Calculated properties

Crystal; Symmetry; System; Method; Remark; Result
GeClBr; Pmn2_1; -; DSH; -; "computed maximum gap around the Fermi energy 3.360 eV; computed HOMO-LUMO gap 3.360 eV"
KCuS; P6_3/mmc; neutral copper-on-sulfur antisite, pure-element reservoirs, 24-atom supercell; HSE06; doubtful: it includes the strain energy of another functional's geometry; energy of formation 4.72 eV
Sc4RhPd3; P4/mmm; -; mBEEF; -; electronic density of states near the Fermi level (within about 0.2 eV) 0.526 states/eV per atom
In5CN4; I4/m; -; vdW-DF-cx; -; electronic density of states near the Fermi level (within about 0.4 eV) 0.395 states/eV per atom